Simulation summary

According to a collision-limit estimate on ωB97M(2)//PBE0-D3(BJ), the gas-phase reaction WOCl4(PH3) → WOCl4 + PH3 (remark: not checked against measurements) has a common logarithm of an upper bound on the high-pressure-limit rate constant in s⁻¹ at 200 °C of 12.0 and a common logarithm of an upper bound on the high-pressure-limit rate constant in s⁻¹ at 300 °C of 12.9.

According to a collision-limit estimate on PBE0-D3(BJ), the gas-phase reaction Al(OAc)3 → Al(OAc)2 + OAc (remark: not checked against measurements) has a common logarithm of an upper bound on the high-pressure-limit rate constant in s⁻¹ at 200 °C of -40.2, a common logarithm of an upper bound on the high-pressure-limit rate constant in s⁻¹ at 300 °C of -29.5 and a common logarithm of an upper bound on the high-pressure-limit rate constant in s⁻¹ at 400 °C of -22.1.

At the level of a collision-limit estimate on ωB97M(2)//PBE0-D3(BJ), the gas-phase reaction [AlMe2(SMe)]2 → 2 AlMe2(SMe) (remark: not checked against measurements) shows a common logarithm of an upper bound on the high-pressure-limit rate constant in s⁻¹ at 200 °C of 1.6, a common logarithm of an upper bound on the high-pressure-limit rate constant in s⁻¹ at 300 °C of 4.9 and a common logarithm of an upper bound on the high-pressure-limit rate constant in s⁻¹ at 400 °C of 7.1.

At the level of a collision-limit estimate on r2SCAN-D4//PBE0-D3(BJ), the gas-phase reaction [GaCl2(OAc)]2 → 2 GaCl2(OAc) (remark: not checked against measurements) shows a common logarithm of an upper bound on the high-pressure-limit rate constant in s⁻¹ at 200 °C of 8.1, a common logarithm of an upper bound on the high-pressure-limit rate constant in s⁻¹ at 300 °C of 10.1 and a common logarithm of an upper bound on the high-pressure-limit rate constant in s⁻¹ at 400 °C of 11.5.

At the level of a collision-limit estimate on r2SCAN-D4//PBE0-D3(BJ), the gas-phase reaction GaMe2(GeH3) → GaMe2 + GeH3 (remark: not checked against measurements) shows a common logarithm of an upper bound on the high-pressure-limit rate constant in s⁻¹ at 200 °C of -12.1, a common logarithm of an upper bound on the high-pressure-limit rate constant in s⁻¹ at 300 °C of -7.0 and a common logarithm of an upper bound on the high-pressure-limit rate constant in s⁻¹ at 400 °C of -3.4.

According to a collision-limit estimate on ωB97M(2)//PBE0-D3(BJ), the gas-phase reaction [ZnMe(SH)]2 → 2 ZnMe(SH) (remark: not checked against measurements) has a common logarithm of an upper bound on the high-pressure-limit rate constant in s⁻¹ at 200 °C of 10.7, a common logarithm of an upper bound on the high-pressure-limit rate constant in s⁻¹ at 300 °C of 12.1 and a common logarithm of an upper bound on the high-pressure-limit rate constant in s⁻¹ at 400 °C of 13.1.

At the level of a collision-limit estimate on PBE0-D3(BJ), the gas-phase reaction TiPh(OMe)3 → Ti(OMe)3 + Ph (remark: not checked against measurements) shows a common logarithm of an upper bound on the high-pressure-limit rate constant in s⁻¹ at 200 °C of -10.5, a common logarithm of an upper bound on the high-pressure-limit rate constant in s⁻¹ at 300 °C of -5.2 and a common logarithm of an upper bound on the high-pressure-limit rate constant in s⁻¹ at 400 °C of -1.5.

According to a collision-limit estimate on ωB97M(2)//PBE0-D3(BJ), the gas-phase reaction Cr(CO)5(NH3) → Cr(CO)4(NH3) + CO (remark: not checked against measurements) has a common logarithm of an upper bound on the high-pressure-limit rate constant in s⁻¹ at 200 °C of 1.3, a common logarithm of an upper bound on the high-pressure-limit rate constant in s⁻¹ at 300 °C of 4.3 and a common logarithm of an upper bound on the high-pressure-limit rate constant in s⁻¹ at 400 °C of 6.4.

At the level of a collision-limit estimate on r2SCAN-D4//PBE0-D3(BJ), the gas-phase reaction Ti(vinyl)(OMe)3 → Ti(OMe)3 + vinyl (remark: not checked against measurements) shows a common logarithm of an upper bound on the high-pressure-limit rate constant in s⁻¹ at 200 °C of -10.4, a common logarithm of an upper bound on the high-pressure-limit rate constant in s⁻¹ at 300 °C of -5.2 and a common logarithm of an upper bound on the high-pressure-limit rate constant in s⁻¹ at 400 °C of -1.5.

At the level of a collision-limit estimate on PBE0-D3(BJ), the gas-phase reaction NbCl5(NH3) → NbCl5 + NH3 (remark: not checked against measurements) shows a common logarithm of an upper bound on the high-pressure-limit rate constant in s⁻¹ at 200 °C of 5.4, a common logarithm of an upper bound on the high-pressure-limit rate constant in s⁻¹ at 300 °C of 7.4 and a common logarithm of an upper bound on the high-pressure-limit rate constant in s⁻¹ at 400 °C of 8.7.

At the level of a collision-limit estimate on ωB97M(2)//PBE0-D3(BJ), the gas-phase reaction LaCp2(SiMe3) → LaCp2 + SiMe3 (remark: not checked against measurements) shows a common logarithm of an upper bound on the high-pressure-limit rate constant in s⁻¹ at 200 °C of -5.3, a common logarithm of an upper bound on the high-pressure-limit rate constant in s⁻¹ at 300 °C of -0.9 and a common logarithm of an upper bound on the high-pressure-limit rate constant in s⁻¹ at 400 °C of 2.2.

At the level of a collision-limit estimate on PBE0-D3(BJ), the gas-phase reaction Hf(NHtBu)(OMe)3 → Hf(OMe)3 + NHtBu (remark: not checked against measurements) shows a common logarithm of an upper bound on the high-pressure-limit rate constant in s⁻¹ at 200 °C of -22.9, a common logarithm of an upper bound on the high-pressure-limit rate constant in s⁻¹ at 300 °C of -15.2 and a common logarithm of an upper bound on the high-pressure-limit rate constant in s⁻¹ at 400 °C of -9.9.

According to a collision-limit estimate on CCSD(T)//PBE0-D3(BJ), the gas-phase reaction Ta(SiCl3)Cl4 → TaCl4 + SiCl3 (remark: not checked against measurements) has a common logarithm of an upper bound on the high-pressure-limit rate constant in s⁻¹ at 200 °C of -1.5 and a common logarithm of an upper bound on the high-pressure-limit rate constant in s⁻¹ at 300 °C of 2.3.

According to a collision-limit estimate on ωB97M(2)//PBE0-D3(BJ), the gas-phase reaction Sr(Me-amd)2 → Sr(Me-amd) + Me-amd (Me-amd: N,N'-dimethylacetamidinato) (remark: not checked against measurements) has a common logarithm of an upper bound on the high-pressure-limit rate constant in s⁻¹ at 200 °C of -22.8, a common logarithm of an upper bound on the high-pressure-limit rate constant in s⁻¹ at 300 °C of -15.2 and a common logarithm of an upper bound on the high-pressure-limit rate constant in s⁻¹ at 400 °C of -9.8.

At the level of a collision-limit estimate on ωB97M-V//PBE0-D3(BJ), the gas-phase reaction Zr(OMe)4(NH3) → Zr(OMe)4 + NH3 (remark: not checked against measurements) shows a common logarithm of an upper bound on the high-pressure-limit rate constant in s⁻¹ at 300 °C of 11.7.

According to a collision-limit estimate on ωB97M-V//PBE0-D3(BJ), the gas-phase reaction Ca(Me-amd)2 → Ca(Me-amd) + Me-amd (Me-amd: N,N'-dimethylacetamidinato) (remark: not checked against measurements) has a common logarithm of an upper bound on the high-pressure-limit rate constant in s⁻¹ at 200 °C of -26.5, a common logarithm of an upper bound on the high-pressure-limit rate constant in s⁻¹ at 300 °C of -18.3 and a common logarithm of an upper bound on the high-pressure-limit rate constant in s⁻¹ at 400 °C of -12.5.